When O at the Se site of monolayer PdSe₂ in the pentagonal phase (free-standing) is calculated with r2SCAN+rVV10, the lowest-energy charge state for a mid-gap Fermi level is 0.00 e.

When Ni substituting for Mo in free-standing monolayer 2H-MoS₂ is calculated with HSE06, the lowest-energy charge state for a mid-gap Fermi level is 0.00 e, the most positive thermodynamically stable charge is 1 e and the lower end of the range of stable charges is -1 e.

When Re on W's site in free-standing monolayer WSe2 (2H) under 4% biaxial tension is calculated with HSE06, the lowest-energy charge state for a mid-gap Fermi level is 1 e, the most positive thermodynamically stable charge is 1 e and the lower end of the range of stable charges is 0.00 e.

When CH on S's site in free-standing monolayer 1T-SnS2 is calculated with dielectric-dependent range-separated hybrid r2SCAN (remark: a further charge may be stable; a charge is only barely stable), the lowest-energy charge state for a mid-gap Fermi level is -1 e, the most positive thermodynamically stable charge is 2 e and the lower end of the range of stable charges is -1 e.

We ran HSE06 on an adatom of Se on the Se face on free-standing monolayer WSSe (Janus 2H) and found that its lowest-energy charge state for a mid-gap Fermi level is 0.00 e and its single stable charge state is 0.00 e.

When N on S's site beside a vacancy of S across the layer in free-standing monolayer 2H-WS₂ is calculated with dielectric-dependent range-separated hybrid r2SCAN, the lowest-energy charge state for a mid-gap Fermi level is 0.00 e, the most positive thermodynamically stable charge is 1 e and the lower end of the range of stable charges is -1 e.

When Mo on an outer site of N in free-standing monolayer MoSi2N4 is calculated with HSE06, the lowest-energy charge state for a mid-gap Fermi level is 0.00 e and the single stable charge state is 0.00 e.

We ran HSE06 on WSi₂N₄ (monolayer, free-standing), defect: V_Si (remark: a further charge may be stable) and found that its lowest-energy charge state for a mid-gap Fermi level is -2 e, its most positive thermodynamically stable charge is 0.00 e and its lower end of the range of stable charges is -2 e.